Computed values

Task: estimate the GLLB-SC result for SNF3 in Pnma.
Answer: electron band mass 1.03 m_0

Q: What does PBEsol give for Ga4InAs2Sb3 in Imm2?
A: The formation energy is -0.2 eV per atom.

Q: What does LAK give for In3BN2As2 in Pmm2 (remark: doubtful: it includes the strain energy of another functional's geometry)?
A: The formation energy is 0.3 eV per atom.

Task: estimate the PBEsol result for Ba2NbO4 in I4/mmm.
Answer: volume 16 Å³ per atom

Q: What does LDA give for SnGe2S4Te2 in Cm (keeping the Ti2SnS4Te2 lattice)?
A: The density of states within about 0.2 eV of the Fermi energy is 0.290 states/eV per atom.

Task: estimate the r²SCAN result for Ta2Ru in C2/m.
Answer: minimum distance from Ru to its nearest neighbors 2.678 Å and longest Ru–X distance (X = first-shell neighbor) 3.287 Å

Q: What does PBEsol give for Fe4RhGa5 in P4/mmm?
A: The magnetic moment per atom is 0.2 Bohr magnetons per atom.

Task: estimate the SevenNet-l3i5 (machine-learned potential) result for Na2ThF6 in Immm.
Answer: bulk modulus B_0 41 GPa